Compound & System & Method & Remark & Ir 4f7/2 core-level binding energy (CLBE, Fermi-level reference, aligned to one measured peak) [eV] & ΔBE(Ir 4f7/2) vs. the substrate peak [eV] \\
\hline
bare Ir(111) & surface Ir atom (bonded to 9 Ir, and to Al of the adsorbate; level with the adsorbate-free surface's top heavy atom; one of 2 alike) beside the adsorbed product of the step AlCl3 → AlCl2* + Cl*, coverage 0.98 per nm² & PBEsol ΔSCF on r2SCAN+rVV10 geometries & its lab check passed, but had no case like this; the product may have lower forms & 60.31 & -0.50 \\